Calculated properties

LaInO3 (P63cm) / HSE06 / theoretical least direct gap 3.78 eV
trigonal Ba3Fe3SbSi2O14 (P321) / HSE06, on the structure from r2SCAN+U, of the electrons alone, at long wavelengths / refractive index 1.845 / birefringence 0.043
tetragonal V5Ru2Os (I4/mmm) / r2SCAN+rVV10 / bulk modulus 275 GPa
tetragonal CdBe4Te5 (I-4m2) / an independent-particle absorption spectrum (r2SCAN, shifted to HSE06's gap) / theoretical height of the onset of absorption above the band gap 0.90 eV / birefringence at 589 nm 0.062 / refractive index at 589 nm 2.84